DFT results

bilayer of BiTeCl (Te-Bi-Cl from the bottom) on BiTeCl (Cl-Bi-Te from the bottom) in AcB CbA stacking, site order: bottom to top, uppercase = anion by rev-vdW-DF2 (remark: not checked against measurements; sensitive to the choice of valence shells) => interlayer spacing d (between the facing atomic planes) 3.269 Å
amorphous 1:4:1 indium-gallium-zinc oxide, O atom (bonded to 2 Ga and 1 Zn; to 1 In, 2 Ga and 1 Zn without the defect; 3.89 Å from the defect) at an O vacancy holding one H (charge -1; as H on metal; the missing O was bonded to 1 In, 1 Ga and 2 Zn; nearest metals Zn at 1.9 Å, Zn at 2.0 Å, Ga at 2.2 Å, In at 2.2 Å and Ga at 3.4 Å) by LAK on r²SCAN geometries (remark: such values missed their lab check; a learned potential made the glass; metals trap two of the electrons, and in HSE06 such forms are almost never as stable as charge +1; includes a lasting rearrangement of the glass; the sign means little, as η is near 1) => NQCC C_Q for ¹⁷O 3.55 MHz